r2SCAN predicts that a Zn atom (bonded to 4 O; 3.77 Å from the defect) at an O vacancy (charge +2; the missing O was bonded to 3 In; nearest metals In at 2.3 Å, In at 2.4 Å, In at 3.0 Å, Ga at 3.5 Å and In at 3.6 Å) in low-density amorphous InGaZnO4 (5.53 g/cm³) (remark: not checked against measurements; a learned potential made the glass; includes a lasting rearrangement of the glass; without the cell's charged background, about 0.2 eV higher per unit of positive charge; with the core hole its sign may differ) has an initial-state Zn 1s binding-energy shift (relative to its element's mean in the defect-free film) of 0.00 eV and an initial-state Zn 1s binding-energy shift (relative to the same atom without the defect) of -0.18 eV.
LAK on r²SCAN geometries predicts that a Zn atom (neighbours O at 1.95, 1.96, 2.02 and 2.10 Å; H at 1.86 Å; nearest metal Zn at 2.88 Å; 1.86 Å from the defect) at interstitial H (charge 0; as H on metal; nearest metals Zn at 1.9 Å, Zn at 1.9 Å, Zn at 2.8 Å, Ga at 2.9 Å and Ga at 3.4 Å) in amorphous Ga-Zn oxide (Ga:Zn = 1:2) (remark: a learned potential made the glass; the structure isn't a minimum in HSE06; this form is never the stable one in HSE06) has a net s spin on the atom (in its PAW sphere) of -0.008 electrons, a net p spin on the atom (in its PAW sphere) of 0.001 electrons and a net d spin on the atom (in its PAW sphere) of 0.054 electrons.
DD-PBE0 on HSE06 geometries gives the V_C-V_C associate in 4H-SiC (4H polytype, charge +1, spin 1/2, on the hexagonal site of C and the quasi-cubic site of C, about Cs symmetry, nucleus: C with 4 Si at 1.88 to 1.89 Å, 4.69 Å from the atom with the most spin, mean of 2 alike) an isotropic ¹³C hyperfine coupling a of 6.38 MHz, an axial ¹³C hyperfine coupling b (A∥ = a + 2b) of 1.19 MHz and a net spin on the atom (in its Voronoi cell) of 0.011 electrons.
B2GP-PLYP-D3(BJ)//ωB97X-D3(BJ) predicts that cleavage of the MoH2Cl–Cl bond in gas-phase MoH2Cl2 (remark: not checked against measurements) has a bond dissociation energy at 0 K of 4.03 eV.
r²SCAN+rVV10 gives one Na atom on free-standing graphene with a trivacancy (where it lands) a Bader charge of Na of 0.88 e, a Hirshfeld moment of Na of 0.00 μB, a net spin moment of 0.08 μB and a shortest Na-C distance of 2.37 Å.
PBEsol ΔSCF on r²SCAN+rVV10 geometries gives a surface O atom (bonded to Zr, and to Hf of the adsorbate; accepting an H bond from O; 0.3 Å above the adsorbate-free surface's top heavy atom) beside the adsorbed product of the step O-Hf(C5H5)(NMe2)2* + H2O → O-Hf(C5H5)(NMe2)(OH)* + HNMe2 (earlier: HfCp(NMe2)3 binds at O-H and loses NMe2 as HNMe2) on hydroxylated monoclinic ZrO2(-111), with 4.5 bridging OH per nm² (coverage 0.75 per nm²) (remark: its lab check passed, but had no case like this; the product may have lower forms) a core-level O 1s binding energy (from the vacuum level of the adsorbate-free surface, calibrated to one measured line) of 534.40 eV and a core-level O 1s binding-energy shift (relative to the substrate's own line) of -0.43 eV.
HSE06-D3(BJ)//r²SCAN+rVV10 with a CCSD(T) cluster correction gives the reaction O-H* + SiMe(OMe)3 → O-SiMe(OMe)2* + MeOH (first ligand exchange) on non-crystalline SiO2 bearing 4.1 surface OH groups per nm² (1.45 nm² supercell) (remark: r2SCAN+rVV10 missed its lab check on barriers; one patch of a glass that a learned potential made) an activation barrier (from the adsorbed state) of 1.43 eV, a transition-state energy (relative to the separated reactants) of 0.10 eV, a reverse barrier (from the adsorbed products) of 1.37 eV and an overall barrier (largest rise from any state to a later one, desorption included) of 1.43 eV.
rev-vdW-DF2 gives solid Hf(C14H20NSi2)(NMe2) (C14H20NSi2 has SMILES C[Si](C)([N-][Si](C)(C)[c-]1cccc1)[c-]1cccc1) (molecular crystal, space group P21/c, 4 formula units per primitive cell, hypothetical packing copied from the Zr analogue) a density of 1.755 g/cm³ and a lattice constant along the unique axis of 26.846 Å.
PBEsol (partly with r²SCAN force constants) + T-matrix and Boltzmann transport gives N_i in c-BAs (q = -1, no scattering by free electrons or holes) (remark: the same calculation in r2SCAN missed its lab check on dopants that give free carriers; from a small supercell, whose images affect the defect strongly; rough, as an atom is too loosely held to be harmonic; rough, as it relaxed to another structure than r2SCAN's; that move may be an artifact of one k-point; rough, as its distortion may be an artifact of one k-point) a threshold defect concentration (lowering the lattice thermal conductivity at 300 K by 10%) of 9.7e+17 cm⁻³ and a threshold defect concentration (lowering the lattice thermal conductivity at 300 K by 50%) of 1e+19 cm⁻³.
RPBE//rev-vdW-DF2 gives the reaction MoO2Cl2(g) + 1/2 chd(g) → Mo(s) + 1/3 C6H6(g) + CO2(g) + 2 HCl(g) (chd: 1,3-cyclohexadiene) (remark: this method missed its lab check, putting depositions too far uphill) an electronic reaction energy of 1.47 eV, a reaction free energy with each gas at 1 bar (200 °C) of 0.22 eV, a reaction free energy with each gas at 1 bar (300 °C) of 0.00 eV and a reaction free energy with each gas at 1 bar (400 °C) of -0.23 eV.
r²SCAN on r²SCAN+rVV10 geometries predicts that a surface Al atom (bonded to 6 Ru and 4 Al, and to Ru of the adsorbate; level with the adsorbate-free surface's top heavy atom; one of 2 alike) beside reacted RuCp2 (split into C10H9Ru (on Al and Ru) and H (on Ru)) on bare RuAl(110) surface (surface concentration Γ = 1.00 nm⁻²) (remark: other products may be lower) has a Bader charge of Al (ground state) of 1.91 e, a Bader charge of Al (with the core hole, counting its charge) of 0.46 e and a range of the initial-state Al 2p3/2 shifts over the like atoms (highest less lowest) of 0.20 eV.
r2SCAN gives an In atom (with a share of the trapped electrons; neighbours O at 2.07, 2.14 and 2.15 Å; nearest metal In at 2.87 Å; 1.81 Å from the defect) at an O vacancy (charge 0; the missing O was bonded to 4 In; nearest metals In at 1.8 Å, In at 2.2 Å, In at 2.3 Å, In at 2.4 Å and Ga at 3.6 Å) in amorphous indium gallium oxide with an atomic In:Ga ratio of 3:1 (remark: not checked against measurements; a learned potential made the glass; with the core hole its sign may differ) an initial-state In 1s binding-energy shift (relative to its element's mean in the defect-free film) of 0.33 eV and an initial-state In 1s binding-energy shift (relative to the same atom without the defect) of -0.21 eV.
r²SCAN+rVV10//rev-vdW-DF2 predicts that the SiH3F_ads → SiH3_ads + F_ads step on the Ru/Si-terminated surface of CsCl-type RuSi(110) (remark: not checked against measurements) has a reaction energy (each species adsorbed separately) of 0.78 eV.
harmonic transition-state theory on optB88-vdW//rev-vdW-DF2 predicts that the reaction MoO2I2* → MoOI2* + O* on Si-terminated Mo5Si3(110) (remark: the same calculation in rev-vdW-DF2 missed its lab check on barriers; it probably has a faster way to split) has a log10 of the forward rate constant in s⁻¹ (200 °C) of 8.3, a log10 of the forward rate constant in s⁻¹ (300 °C) of 9.0, a log10 of the forward rate constant in s⁻¹ (400 °C) of 9.5, a log10 of the backward rate constant in s⁻¹ (300 °C, per site at unit coverages) of 0.8 and a log10 of the reaction probability per collision from the gas (300 °C) of 0.0.
HSE06 (partly with r²SCAN force constants) + T-matrix and Boltzmann transport predicts that Na_C in diamond (C) (defect charge +1, spin moment 2 μB, concentration 1·10²⁰ cm⁻³, neglecting scattering by free electrons and holes) (remark: the same calculation in r2SCAN missed its lab check on dopants that give free carriers; leaves out scattering by the defect's spin or reorientation; rough, as its spin state depends on the k-points) has a mean phonon-defect scattering rate from the force-constant change alone (4 THz) of 2.1 ns⁻¹, a mean phonon-defect scattering rate from the force-constant change alone (6 THz) of 30 ns⁻¹, a mean phonon-defect scattering rate from the force-constant change alone (8 THz) of 700 ns⁻¹, a mean phonon-defect scattering rate from the force-constant change alone (12 THz) of 67 ns⁻¹, a mean phonon-defect scattering rate from the force-constant change alone (16 THz) of 140 ns⁻¹ and a mean phonon-defect scattering rate from the force-constant change alone (24 THz) of 130 ns⁻¹.
ωB97M-V//ωB97X-D3(BJ) predicts that the gas-phase dissociative ionization e⁻ + BCl2(dmp) → BCl2 + dmp⁺ (rearranged) + 2 e⁻ (dmp: 3-dimethylaminopropyl) (remark: not checked against measurements) has a thermochemical threshold energy at 0 K of 10.44 eV.